{"formula": "hydroxylated α-Al2O3(1-102), with 4.1 terminal OH and 4.1 bridging OH per nm²", "case": "surface Al atom (bonded to 6 O; 3.1 Å below the surface's top heavy atom; one of 10 alike)", "xc": "r²SCAN ΔSCF on r²SCAN+rVV10 geometries", "remark": "its calibration, in a metal, may not carry over", "Al 2p3/2 BE (vs. E_vac, one-point calibration to experiment) [eV]": 79.00}